DFT results

GeSc2S2Te2 (Pmm2, orthorhombic), 0.5 GPa; DFT (r2SCAN) (remark: doubtful); density of states within about 0.4 eV of the Fermi level 0.075 states/eV per atom
C10H7As3 (P-1, triclinic); ωB97X; theoretical band gap 6.59 eV